| formula | space group | system | method | a-axis lattice constant [Å] | unit-cell parameter c [Å] | average of the 4 shortest interatomic distances from the doping site [Å] | relative change in volume per atom [%] |
|---|---|---|---|---|---|---|---|
| EuMnCoAs₂ | I-4m2 | Ge at the As position (GeAs), 25% Ge-doped | DFT-PBEsol | 3.965 | 10.30 | 2.324 | -0.414 |